Calculated properties

According to TASK, the O interstitial at the SiO₂/Si₀.₅Ge₀.₅(001) interface (Si₀.₅Ge₀.₅ strained to Si) (0.9 Å into the Si0.5Ge0.5 from interface 2, bonded to 1 Ge + 1 Si at charge 0, bonded to 2 Si at charge -2) (remark: one site in one model; one charge is only metastable; its rebonding leaves an atom further out short of a bond; its depth differs with its charge; the same calculation in HSE06 missed its lab check) has a transition level above valence band of Si0.5Ge0.5 (0/-1) of 1.51 eV, a transition level above valence band of Si0.5Ge0.5 (0/-2) of 1.13 eV and a transition level above valence band of Si0.5Ge0.5 (-1/-2) of 0.74 eV.